DFT-PBEsol predicts that randomly distributed O interstitials in NiSi (space group Pnma) (c = 3.1/100 per lattice site) (remark: a cell changed shape, which a film might not allow) has a typical O–O NN distance of 4.02 Å, a typical dNN(O→Ni) of 2.02 Å, a typical dNN(O→Si) of 1.70 Å, a typical Ni–Ni NN distance of 2.59 Å, a typical dNN(Ni→Si) of 2.27 Å and a typical Si–Si NN distance of 2.65 Å.

DFT-PBEsol predicts that randomly placed interstitial O atoms in NiAl (space group Pm-3m) (6.1 per 100 lattice sites) (remark: not fully relaxed) has a typical O–O NN distance of 3.02 Å, a typical dNN(O→Al) of 1.80 Å, a typical dNN(O→Ni) of 1.94 Å, a typical Al–Al NN distance of 2.80 Å, a typical dNN(Al→Ni) of 2.40 Å and a typical Ni–Ni NN distance of 2.72 Å.